Simulation summary

We ran PET-OMat-S (machine-learned potential) on Ti3Ge in Pm-3n (remark: without LO-TO splitting) and found that its highest-frequency Γ mode without LO–TO splitting is 314 1/cm.
When trigonal Ti₃TaMg₂C₂ in No. 156 is calculated with PET-MAD-S 1.6 (machine-learned potential) (remark: without LO-TO splitting), the highest-frequency Γ mode without LO–TO splitting is 664 1/cm.
We ran EAM (force field) on orthorhombic Co₂PtNi in No. 51 (remark: without LO-TO splitting) and found that its highest-frequency Γ mode without LO–TO splitting is 291 1/cm.
We ran DFT-PBEsol on orthorhombic Ni₃Mn₃Ga₂ in No. 47 (remark: not the ground state; without LO-TO splitting) and found that its highest-frequency Γ mode without LO–TO splitting is 285 1/cm.
We ran MACE-MPA-0 (machine-learned potential) on NbW6Al in P4/mmm (remark: without LO-TO splitting) and found that its highest-frequency Γ mode without LO–TO splitting is 285 1/cm.
When monoclinic FePd₄Pt₄ in No. 12 is calculated with DFT-PBEsol (remark: without LO-TO splitting), the highest-frequency Γ mode without LO–TO splitting is 213 1/cm.
When orthorhombic HfNi₃ in No. 59 is calculated with SevenNet-l3i5 (machine-learned potential) (remark: without LO-TO splitting), the highest-frequency Γ mode without LO–TO splitting is 243 1/cm.
When rhombohedral CaYPTe in No. 160 is calculated with DFT (LDA) (remark: without LO-TO splitting), the highest-frequency Γ mode without LO–TO splitting is 262 1/cm.
We ran DFT-HSE06 on trigonal MgZrN₂ in No. 156 (remark: without LO-TO splitting) and found that its highest-frequency Γ mode without LO–TO splitting is 683 1/cm.
When trigonal CdHgSSe in No. 156 (biaxially strained by -2.4% in the (0001) plane, cell otherwise fixed) is calculated with PBEsol+D3(BJ) (remark: without LO-TO splitting), the highest-frequency Γ mode without LO–TO splitting is 295 1/cm.
When orthorhombic HgB₄O₇ in No. 63 is calculated with SevenNet-0 (machine-learned potential) (remark: without LO-TO splitting), the highest-frequency Γ mode without LO–TO splitting is 1153 1/cm.
When rhombohedral InSiO in No. 166 is calculated with MACE-MPA-0 (machine-learned potential) (remark: without LO-TO splitting), the highest-frequency Γ mode without LO–TO splitting is 389 1/cm.
When Sr3As2 in P-3m1 is calculated with PET-OMat-S (machine-learned potential) (remark: doubtful: it relaxed to a cell whose proportions differ from the given one's by over 8%; without LO-TO splitting), the highest-frequency Γ mode without LO–TO splitting is 159 1/cm.
When trigonal AlPGeS in No. 156 is calculated with PET-OMAD-S+D3(BJ) (machine-learned potential) (remark: without LO-TO splitting), the highest-frequency Γ mode without LO–TO splitting is 456 1/cm.
When tetragonal Y₄SiSe₃ in No. 139 is calculated with PET-OMat-S (machine-learned potential) (remark: without LO-TO splitting), the highest-frequency Γ mode without LO–TO splitting is 312 1/cm.
We ran DFT-PBEsol on orthorhombic Au₂SiSe₃ in No. 36 (remark: without LO-TO splitting) and found that its highest-frequency Γ mode without LO–TO splitting is 429 1/cm.
We ran SevenNet-0+D3(BJ) (machine-learned potential) on triclinic C₂F₆Hg₂O₆S₂ in No. 2 (remark: without LO-TO splitting) and found that its highest-frequency Γ mode without LO–TO splitting is 1169 1/cm.
We ran MACE-MPA-0 (machine-learned potential) on trigonal W₅SiN₆ in No. 156 (remark: without LO-TO splitting) and found that its highest-frequency Γ mode without LO–TO splitting is 691 1/cm.
We ran HSE06+D3(BJ) on monoclinic C₆H₁₄O₅ in No. 5 (1.5 GPa) (remark: without LO-TO splitting) and found that its highest-frequency Γ mode without LO–TO splitting is 3448 1/cm.
When trigonal Na₂ThP₂ in No. 164 is calculated with DFT-PBEsol (remark: without LO-TO splitting), the highest-frequency Γ mode without LO–TO splitting is 259 1/cm.
When monoclinic Pd₂Cu₃In₂ in No. 12 is calculated with MACE-MPA-0 (machine-learned potential) (remark: without LO-TO splitting), the highest-frequency Γ mode without LO–TO splitting is 181 1/cm.
We ran BEEF-vdW on TaRuNiPt in Pmmm (remark: without LO-TO splitting) and found that its highest-frequency Γ mode without LO–TO splitting is 218 1/cm.
When rhombohedral Au₃NO₃Se in No. 161 is calculated with DFT-PBEsol (remark: without LO-TO splitting), the highest-frequency Γ mode without LO–TO splitting is 741 1/cm.
We ran DFT-PBEsol on orthorhombic PbZn₂O₃ in No. 71 (remark: without LO-TO splitting) and found that its highest-frequency Γ mode without LO–TO splitting is 531 1/cm.
When rhombohedral BaIn₂SnO₆ in No. 148 is calculated with DFT-PBEsol (remark: without LO-TO splitting), the highest-frequency Γ mode without LO–TO splitting is 546 1/cm.
We ran DFT-r2SCAN on tetragonal TlLiZnS₂ in No. 119 (remark: without LO-TO splitting) and found that its highest-frequency Γ mode without LO–TO splitting is 436 1/cm.
When tetragonal RuNi₂Cu₂Al₅ in No. 99 is calculated with DFT-PBEsol (remark: without LO-TO splitting), the highest-frequency Γ mode without LO–TO splitting is 404 1/cm.
When trigonal Cd₂Zn₄SeTe₅ in No. 156 is calculated with DFT-PBEsol (remark: without LO-TO splitting), the highest-frequency Γ mode without LO–TO splitting is 219 1/cm.
We ran DFT (LDA) on 2H-AlP (biaxially strained by -2.25% in the (0001) plane, cell otherwise fixed) (remark: without LO-TO splitting) and found that its highest-frequency Γ mode without LO–TO splitting is 463 1/cm.
We ran GFN1-xTB (tight binding) on trigonal SnGeC₁₀ in No. 156 (remark: without LO-TO splitting) and found that its highest-frequency Γ mode without LO–TO splitting is 1270 1/cm.
We ran DFT-PBEsol on rhombohedral Rb₂Sn₂O₃ in No. 166 (applied [11̄00]–[0001] shear of +1.2%) (remark: without LO-TO splitting) and found that its highest-frequency Γ mode without LO–TO splitting is 674 1/cm.
We ran PET-OMat-S (machine-learned potential) on trigonal Pb₂CdBeTe₄ in No. 156 (remark: without LO-TO splitting) and found that its highest-frequency Γ mode without LO–TO splitting is 390 1/cm.